Calculated properties

Formula	Space group	Theory	Result
CaRh6Si3As	P-6m2	DFT (r2SCAN)	modulus of rigidity (G) 87 GPa; modulus of elasticity 228 GPa
CuInTe2 (copper indium ditelluride)	I-42d	r2SCAN+rVV10	total magnetic moment per atom 0.00 μB/atom